DFT results

Task: estimate the DFT-r2SCAN result for orthorhombic EuNiCu (No. 74).
Answer: D_calc 9.20 g/cm^3, decomposition energy ΔE_d (compound minus competing phases) 20 meV per atom, atomisation energy per atom 3.69 eV atom⁻¹ and electronic DOS g(E_F) 0.38 per eV per atom

Task: estimate the r2SCAN+rVV10 result for triclinic TiCCl4F4 (No. 2).
Answer: D_calc 2.32 g/cm^3 and atomisation energy per atom 4.07 eV atom⁻¹

Q: What does DFT-r2SCAN give for triclinic Pb(OH)3 (No. 1)?
A: The D_calc is 5.91 g/cm^3, the decomposition energy ΔE_d (compound minus competing phases) is 9 meV per atom and the atomisation energy per atom is 3.68 eV atom⁻¹.

Task: estimate the r2SCAN+rVV10 result for triclinic LaAcCl6 (No. 2).
Answer: D_calc 4.37 g/cm^3, decomposition energy ΔE_d (compound minus competing phases) 3 meV per atom and atomisation energy per atom 4.91 eV atom⁻¹

Task: estimate the r2SCAN+U result for CaCoSi2O6 (C2/c).
Answer: D_calc 3.75 g/cm^3 and decomposition energy ΔE_d (compound minus competing phases) -9 meV per atom

Q: What does r2SCAN+U give for tetragonal CsCo2O4 (No. 82)?
A: The D_calc is 3.87 g/cm^3.

Task: estimate the DFT-r2SCAN result for HfNb2Al (P42/mmc).
Answer: D_calc 8.84 g/cm^3, atomisation energy per atom 5.88 eV atom⁻¹ and electronic DOS g(E_F) 1.124 per eV per atom

Q: What does r2SCAN+U+rVV10 give for monoclinic Mn4AsCl5 (No. 10)?
A: The D_calc is 3.30 g/cm^3 and the decomposition energy ΔE_d (compound minus competing phases) is 33 meV per atom.

Q: What does optB86b-vdW give for monoclinic PaSe2Cl (No. 6)?
A: The D_calc is 6.99 g/cm^3 and the decomposition energy ΔE_d (compound minus competing phases) is 42 meV per atom.

Q: What does DFT-r2SCAN give for orthorhombic rhodium oxyhydroxide (No. 31)?
A: The D_calc is 6.83 g/cm^3.

Task: estimate the r2SCAN+rVV10 result for La3Ge5 (Fdd2).
Answer: D_calc 6.54 g/cm^3, decomposition energy ΔE_d (compound minus competing phases) -16 meV per atom, atomisation energy per atom 5.00 eV atom⁻¹ and electronic DOS g(E_F) 0.50 per eV per atom

Q: What does DFT-r2SCAN give for SrLuScO4 (Cmc21)?
A: The D_calc is 6.62 g/cm^3, the decomposition energy ΔE_d (compound minus competing phases) is 39 meV per atom and the atomisation energy per atom is 6.68 eV atom⁻¹.